Calculations on the gas-phase dissociative ionization e⁻ + SnCl3(OtBu) → SnCl2(OtBu)⁺ + Cl + 2 e⁻ with r2SCAN-D4//ωB97X-D3(BJ) (remark: not checked against measurements) yield a thermodynamic threshold (T = 0 K) of 11.54 eV.
With r2SCAN-D4//ωB97X-D3(BJ), we obtain for the gas-phase dissociative electron attachment e⁻ + MoOCl(NEtMe) → MoOCl⁻ + NEtMe (remark: not checked against measurements; a ground state's spin is unsure) a thermodynamic threshold (T = 0 K) of 2.01 eV.
Calculations on CF$_{3}$⁻ formation from CF$_{3}$CH$_{2}$CF$_{3}$ by gas-phase DEA with loss of neutral CF$_{3}$CH$_{2}$ (parent molecule: 1,1,1,3,3,3-hexafluoropropane) with PBE0-D3(BJ)//ωB97X-D3(BJ) (remark: not checked against measurements) yield a thermodynamic threshold (T = 0 K) of 2.49 eV.
Calculations on the formation of the Mo(NH$_{2}$)⁺/NH$_{2}$⁻ ion pair in electron collisions with free Mo(NH$_{2}$)$_{2}$ molecules with B2GP-PLYP-D3(BJ)//ωB97X-D3(BJ) (remark: not checked against measurements) yield a thermodynamic threshold (T = 0 K) of 9.75 eV.
With PBE0-D3(BJ)//ωB97X-D3(BJ), we obtain for the gas-phase ion-pair formation e⁻ + Ir(PMe3) → Ir⁻ + PMe3⁺ + e⁻ (remark: not checked against measurements) a thermodynamic threshold (T = 0 K) of 8.89 eV.
With B2GP-PLYP-D3(BJ)//ωB97X-D3(BJ), we obtain for the electron-induced heterolytic cleavage SnCl$_{3}$I → SnCl$_{3}$⁺ + I⁻ in the gas phase (remark: not checked against measurements) a thermodynamic threshold (T = 0 K) of 8.22 eV.
With PBE0-D3(BJ)//ωB97X-D3(BJ), we obtain for the Cl-loss channel forming TaCl$_{3}$(OAc)⁻ in DEA to gaseous TaCl$_{4}$(OAc) (remark: not checked against measurements; a ground state's spin is unsure) a thermodynamic threshold (T = 0 K) of 2.38 eV.
Calculations on the gas-phase dissociative ionization e⁻ + nOctSH → CH3CH2CH2CH2CH2CH2CH2CHSH⁺ + H + 2 e⁻ (parent molecule: 1-octanethiol) with B2GP-PLYP-D3(BJ)//ωB97X-D3(BJ) (remark: not checked against measurements) yield a thermodynamic threshold (T = 0 K) of 10.48 eV.